SCAN+rVV10 predicts that a neutral Ag vacancy (10-fold site) in Ag4Zn2Al in Cmmm (28-atom cell, from the pure elements) (remark: doubtful: it includes the strain energy of another functional's geometry) has a defect formation energy of 0.92 eV.